| compound | case | functional | remark | C 1s XPS binding energy referred to the vacuum level of the surface before adsorption and calibrated to a single measured peak [eV] |
|---|---|---|---|---|
| (101)-oriented α-cristobalite SiO$_2$ with a single-silanol surface concentration of 4.9 × 10¹⁴ cm⁻² | C atom (in C6H20Hf2N3O3; bonded to 3 H and N; one of 6 alike) of the adsorbed product of the step Hf-O-H* + Hf(NMe2)4 → Hf-O-Hf(NMe2)3* + HNMe2 (earlier: HfCl4 binds at O-H and loses Cl as HCl, then H2O replaces the grafted group's Cl with OH, releasing HCl (three times)), adsorbed at an areal density of 0.61/nm² | PBEsol ΔSCF on r²SCAN+rVV10 geometries | its lab check passed, but had no case like this; the product may have lower forms | 290.69 |